Calculated properties

| crystal | space group | case | theory | remark | result |
|---|---|---|---|---|---|
| α-cristobalite SiO$_{2}$(101) with a single-silanol density of 4.9 nm⁻² | - | band of the antisymmetric C-H stretch of CH3 bonded to N (the lower in wavenumber of 2 such; 5 modes per cell) at the reacting site after the step La-O-H* + Hf(NMe2)4 → La-O-Hf(NMe2)3* + HNMe2 (earlier: LaCp3 binds at O-H and loses Cp as CpH, then H2O replaces the grafted group's Cp with OH, releasing CpH (twice)), lateral cell size 1.6 nm² | rev-vdW-DF2 | such values missed their lab check in r2SCAN+rVV10; other bonds also changed, which the equation doesn't show; the product may have lower forms | harmonic wavenumber (intensity-weighted mean) 2882 cm-1 |
| Si(100)-2×1 saturated with one OH and one H per dimer (OH groups aligned on one side of the row) | - | band of the Mo-O stretch of O bonded to Mo and Si (mixed with the Si-O stretch of O bonded to Mo and Si; one mode per cell) at the reacting site before the step O-H* + O-MoO2Cl* → (O)2MoO2* + HCl (earlier: MoO2Cl2 binds at O-H and loses Cl as HCl), lateral cell size 1.2 nm² | r2SCAN+rVV10 | - | harmonic wavenumber 873 cm-1; harmonic wavenumber with D in place of H 873 cm-1 |
| clean (111) surface of iridium | - | band of the Mo-O stretch of O bonded to Mo (one mode per cell) at the reacting site after the step MoO2Cl* → MoO2* + Cl* (earlier: MoO2Cl2 dissociates at its bond to Cl), lateral cell size 1.0 nm² | rev-vdW-DF2 | such values missed their lab check in r2SCAN+rVV10; the product may have lower forms | harmonic wavenumber 948 cm-1 |
| alpha-quartz GeO2 | P3121 | Al on Ge's site next to P on Ge's site, charge 0, C1 symmetry, local vibrational mode: the 5th highest of 12, in a phonon gap | r²SCAN | its lab check passed, but had no case like this | harmonic wavenumber 675 cm-1 |
| hydroxyl-terminated MgO(111) (bridging OH, 13.1 nm⁻²) | - | band of the bend of OH bonded to three Mg (mixed with the bend of OH bonded to Hf and three Mg; the 4th highest in wavenumber of 4 such; 6 modes per cell) at the reacting site after the step O-H* + Hf(NMe2)4 → O-Hf(NMe2)3* + HNMe2, lateral cell size 0.9 nm² | r2SCAN+rVV10 | such values missed their lab check in r2SCAN+rVV10; the product may have lower forms; less sure, as it couples to atoms that were held | harmonic wavenumber (intensity-weighted mean) 606 cm-1; harmonic wavenumber with D in place of H 501 cm-1 |
| CuAu-I ordered In$_{0.5}$Ga$_{0.5}$As | - | Be$_{\mathrm{Ga}}$–Te$_{\mathrm{As}}$, In and Ga in alternate (001) planes (the real alloy is mostly random), charge 0, Cs symmetry, local vibrational mode: the 3rd highest of 3 | RPBE at r2SCAN's lattice | - | harmonic wavenumber (64-site cell, one k-point) 401 cm-1 |
| 2H-WS$_{2}$ | P6$_{3}$/mmc | Vac$_{\mathrm{W}}$–H$_{\mathrm{i}}$, 2H polytype, at the measured lattice, charge -2, Cs symmetry, local vibrational mode: the 2nd highest of 3, a bend or wag of H across its bond to S | RPBE | - | harmonic wavenumber 684 cm-1 |
| hydroxylated monoclinic HfO2(-111), with 2.3 terminal OH and 2.3 bridging OH per nm² | - | band of the C-H stretch of CH2 bonded to C and Ga (the lower in wavenumber of 2 such; one mode per cell) at the reacting site after the step O-H* + GaEt3 → O-GaEt2* + C2H6, 1.3 nm² cell | r2SCAN+rVV10 | such values missed their lab check in r2SCAN+rVV10; the product may have lower forms | harmonic wavenumber 2937 cm-1; anharmonic wavenumber (Morse estimate) 2800 cm-1; harmonic wavenumber with D in place of H 2145 cm-1 |
| clean (111) surface of gold | - | band of the symmetric C-H stretch of CH3 bonded to Si (3 modes per cell) at the reacting site after the step SiMe3(NMe2) → SiMe3* + NMe2*, lateral cell size 1.2 nm² | rev-vdW-DF2 | such values missed their lab check in r2SCAN+rVV10; the real surface's full reconstruction is left out; the product may have lower forms | harmonic wavenumber (intensity-weighted mean) 2915 cm-1 |
| clean (110) surface of molybdenum | - | band of the C-H stretch of CH3 bonded to Mo and Si (the 2nd highest in wavenumber of 3 such; one mode per cell) at the reacting site after the step SiHMe3 → SiMe3* + H*, lateral cell size 1.1 nm² | rev-vdW-DF2 | such values missed their lab check in r2SCAN+rVV10; the product may have lower forms | harmonic wavenumber 2549 cm-1 |
| clean (111) surface of rhodium | - | band of the symmetric Rh-O stretch of O bonded to three Rh (2 modes per cell) at the reacting site after the step O2 → O* + O* (O2 dissociates at its O-O bond), lateral cell size 1.0 nm² | rev-vdW-DF2 | such values missed their lab check in r2SCAN+rVV10; the product may have lower forms | harmonic wavenumber (intensity-weighted mean) 527 cm-1 |
| clean TiN(100) slab | - | band of the Ti-O stretch of O bonded to Mo and Ti (mixed with the Mo-O stretch of O bonded to Mo and Ti; the higher in wavenumber of 2 such; one mode per cell) at the reacting site after the step MoO2Cl2 → MoO2Cl* + Cl*, lateral cell size 1.2 nm² | r2SCAN+rVV10 | such values missed their lab check in r2SCAN+rVV10; the product may have lower forms | harmonic wavenumber 455 cm-1 |
| wurtzite ZnO | P63mc | Na on Zn's site next to S on O's site, charge +3, C1 but nearly Cs symmetry, local vibrational mode: the highest of 6 found about its light atoms | PBEsol at r2SCAN's lattice | its lab check passed, but had no case like this; further local modes may be missing | harmonic wavenumber 755 cm-1 |
| diamond-cubic Ge | Fd-3m | B on Ge's site next to S on Ge's site, at the measured lattice, charge +1, C3v symmetry, local vibrational mode: the 2nd highest of 2 | HSE | - | harmonic wavenumber (64-site cell, one k-point) 333 cm-1 |
| clean (0001) surface of ruthenium | - | band of the rock of CH3 bonded to Al (2 modes per cell) at the reacting site before the step AlMe2* → AlMe* + Me* (earlier: AlMe3 monomer dissociates at its bond to Me), lateral cell size 1.0 nm² | rev-vdW-DF2 | such values missed their lab check in r2SCAN+rVV10; one Me had left the Al atom beforehand, which the equation doesn't show; other bonds also changed, which the equation doesn't show | harmonic wavenumber (intensity-weighted mean) 615 cm-1 |
| surface-hydroxylated α-Al$_{2}$O$_{3}$(0001) with bridge-bonded OH at an areal density of 15.3 nm⁻² | - | band of the rock of CH3 bonded to Si (mixed with the antisymmetric Si-C stretch of CH3 bonded to Si; the 3rd highest in wavenumber of 3 such; 2 modes per cell) at the reacting site before the step O-SiMe3* + TiCl4 → O-TiCl3* + SiMe3Cl (earlier: SiMe3(NMe2) binds at O-H and loses NMe2 as HNMe2), lateral cell size 1.4 nm² | GGA-PBEsol | such values missed their lab check in r2SCAN+rVV10 | harmonic wavenumber (intensity-weighted mean) 636 cm-1 |
| CaF2 | Fm-3m | O on F's site next to a vacancy of F, charge -1, C2v symmetry, local vibrational mode: the 2nd highest of 3 | r²SCAN | - | harmonic wavenumber 468 cm-1; harmonic wavenumber (¹⁸O in place of ¹⁶O at the defect's O) 453 cm-1 |
| amorphous InGaZnO4 with 6.9 OH per nm² | - | band of the O-H stretch of hydrogen-bonded OH bonded to two Zn (one mode per cell) at the reacting site before the step O-H* + O-AlMe2* → (O)2AlMe* + CH4 (earlier: AlMe3 monomer binds at O-H and loses Me as CH4), 1.2 nm² cell | r2SCAN+rVV10 | such values missed their lab check in r2SCAN+rVV10; one small patch, and a learned potential made the glass; noisy force constants | harmonic wavenumber 3581 cm-1; harmonic wavenumber with D in place of H 2607 cm-1 |
| β-Si$_{3}$N$_{4}$(0001) functionalized with NH$_{2}$ at 6.0/nm² and NH at 6.0/nm² | - | band of the rock of CH3 bonded to C (mixed with the rock of CH2 bonded to C and Ru; the lower in wavenumber of 2 such; 2 modes per cell) at the reacting site after the step Ru(dmbd)(CO)3 → Ru(dmbd)(CO)2* + CO (dmbd = 2,3-dimethylbutadiene), lateral cell size 1.5 nm² | r2SCAN+rVV10 | such values missed their lab check in r2SCAN+rVV10; the product may have lower forms | harmonic wavenumber (intensity-weighted mean) 999 cm-1; harmonic wavenumber with D in place of H 789 cm-1 |
| zinc-blende InP | F$\bar{4}$3m | N$_{\mathrm{P}}$–S$_{\mathrm{P}}$, charge +1, Cs symmetry, local vibrational mode: the 3rd highest of 3 | PBEsol at r2SCAN's lattice | - | harmonic wavenumber (64-site cell, one k-point) 405 cm-1 |
| c-BAs | - | C$_{\mathrm{As}}$–Vac$_{\mathrm{B}}$, charge -1, C3v symmetry, local vibrational mode: the 3rd highest of 5, mostly of atoms other than the defect's C, in a phonon gap | HSE06 at r2SCAN's lattice | its lab check passed, but had no case like this; the ground state's spin is unsure; another spin is lower in r2SCAN | harmonic wavenumber (64-site cell, one k-point) 551 cm-1 |
| clean Si0.5Ge0.5(001)-2×1 | - | gain peak (mostly the Si-H stretch of SiH2 bonded to C and Si) in the infrared difference spectrum (after less before, reacting groups only, field normal to the surface, 20 cm-1 line width) of the step SiH3CH3(g) → SiH2CH3* + H* (at the two atoms of one dimer (bare Si and bare Si)), 2.5 nm² cell | r2SCAN+rVV10 | the product may have lower forms | harmonic wavenumber 2193 cm-1 |
| cubic BN | - | C$_{\mathrm{N}}$–H$_{\mathrm{i}}$, charge 0, Cs symmetry, local vibrational mode: the highest of 2, mainly a stretch of C-H | PBEsol at r2SCAN's lattice | - | harmonic wavenumber 3010 cm-1 |